AgCuNiSn in Pmm2 was studied in PET-OMat-S (machine-learned potential) (remark: doubtful: it relaxed to a cell whose proportions differ from the given one's by over 8%), where its shear modulus (Hill average) equals 21.62 GPa, its Young's modulus (Hill average) equals 60.74 GPa, its Poisson's ratio (Hill average) equals 0.405, its longitudinal speed of sound in a polycrystal equals 3.803 km/s, its transverse speed of sound in a polycrystal equals 1.522 km/s and its elastic Debye temperature equals 205.8 K.

Within rigid-ion Morse (force field), Zn2SnGeO6 in No. 146 is found to have a shear modulus (Hill average) of 108.8 GPa, a Young's modulus (Hill average) of 278.4 GPa, an elastic constant C11 of 362.1 GPa, an elastic constant C12 of 133.1 GPa, an elastic constant C13 of 133.6 GPa and an elastic constant C33 of 363.8 GPa.

MgPbO2 in P4mm was studied in rev-vdW-DF2, where its shear modulus (Hill average) equals 15.11 GPa, its Young's modulus (Hill average) equals 39.26 GPa, its elastic constant C11 equals 113.6 GPa, its elastic constant C12 equals 86.68 GPa and its elastic constant C13 equals 13.68 GPa.

Li8NbO6 in No. 148 was studied in PET-OMat-S (machine-learned potential), where its shear modulus (Hill average) equals 41.16 GPa, its Young's modulus (Hill average) equals 108.4 GPa, its elastic constant C11 equals 162.8 GPa, its elastic constant C12 equals 82.33 GPa, its elastic constant C13 equals 58.22 GPa and its elastic constant C33 equals 167.5 GPa.